Computed values

Formula  Space group  System  Theory  Remark  Result
HAlO2  Pmn2_1  neutral Vac_O (site 2 of 2), 32-site supercell, all Δμ = 0 relative to the elemental phases  PBEsol  -  formation enthalpy 4.90 eV
MgPdO2 (10-10)  R-3m  3.5 Å slab  LDA  doubtful: it includes the strain energy of another functional's geometry  surface energy 1.31 J m-2